RuBe3 (#221) | r2SCAN meta-GGA | atomic volume 9.4 Å³/atom
LuCoC (#129) | r2SCAN meta-GGA | largest local moment 1.92 Bohr magnetons | saturation magnetic polarisation Js 0.63 T | absolute value of the spin polarization at EF 9 % | ferromagnetic stabilization energy relative to the lowest competing magnetic order 21 meV per magnetic atom
CrRuTe3 (#13) | r2SCAN+rVV10 (remark: the magnetic order is undecided) | largest local moment 3.13 Bohr magnetons | saturation magnetic polarisation Js 0.31 T | absolute value of the spin polarization at EF 45 % | ferromagnetic stabilization energy relative to the lowest competing magnetic order 0.0 meV per magnetic atom
Sr2NiO4 (#139) | r2SCAN meta-GGA | shear modulus 48 GPa | Young's modulus (Y) 129 GPa
Ta3Pt4C (R-3m) | r2SCAN meta-GGA | crystallographic density Dx 18.35 g/cm^3 | decomposition energy ΔEd (compound minus competing phases) 315 meV per atom | atomisation energy per atom 7.24 eV/atom | total DOS at the Fermi energy 0.75 per eV per atom
WCr2 (I4/mmm) | r2SCAN meta-GGA | atomic volume 13.4 Å³/atom
CuSiO3 (#62) | r2SCAN+U | largest local moment 0.72 Bohr magnetons | saturation magnetic polarisation Js 0.00 T | ferromagnetic stabilization energy relative to the lowest competing magnetic order -16 meV per magnetic atom
Mn2FeWO6 (#146) | PBE0 | atomic volume 11.4 Å³/atom
MnSnVO6 (P2/c) | HSE06+D3 | atomic volume 10.4 Å³/atom
CBi (#4) | r2SCAN+rVV10 | net magnetic moment μ 0.00 μ_B/atom
CuHfSnO5 (#36) | r2SCAN+rVV10 | crystallographic density Dx 7.87 g/cm^3 | decomposition energy ΔEd (compound minus competing phases) 105 meV per atom | atomisation energy per atom 5.84 eV/atom
LuYMnAl3 (#186) | r2SCAN meta-GGA | atomic volume 19.5 Å³/atom
La4O5 (P-3m1) | r2SCAN+rVV10 | crystallographic density Dx 6.44 g/cm^3 | decomposition energy ΔEd (compound minus competing phases) 17 meV per atom | atomisation energy per atom 6.91 eV/atom | total DOS at the Fermi energy 0.06 per eV per atom
Co2Zn3Sb4 (P21/c) | r2SCAN+rVV10 | net magnetic moment μ 0.00 μ_B/atom
GaAl2MoTe6 (#1) | r2SCAN+rVV10 | atomic volume 30.3 Å³/atom
Ga3S4 (#63) | r2SCAN+rVV10 | atomic volume 22.9 Å³/atom
CaNiMoO6 (#2) | r2SCAN+U | heat of formation -1.97 eV/atom
MnZrGeN3 (#6) | r2SCAN meta-GGA | atomic volume 11.9 Å³/atom
Zr2P4O11F6 (P21/m) | r2SCAN+rVV10 | crystallographic density Dx 3.19 g/cm^3 | decomposition energy ΔEd (compound minus competing phases) 7 meV per atom | atomisation energy per atom 5.73 eV/atom
LiCoRuO4 (#74) | r2SCAN meta-GGA | largest local moment 2.36 Bohr magnetons | saturation magnetic polarisation Js 0.16 T | absolute value of the spin polarization at EF 44 %
V3Tc4Mn (#229) | r2SCAN+rVV10 | net magnetic moment μ 0.30 μ_B/atom
Er(OH)Se (#58) | r2SCAN+rVV10 | heat of formation -2.22 eV/atom
Cs2MgGe4 (#63) | r2SCAN meta-GGA | atomic volume 36.8 Å³/atom
RhPdZn2 (Fm-3m) | r2SCAN meta-GGA | crystallographic density Dx 10.43 g/cm^3 | decomposition energy ΔEd (compound minus competing phases) 7 meV per atom | atomisation energy per atom 3.68 eV/atom | total DOS at the Fermi energy 0.24 per eV per atom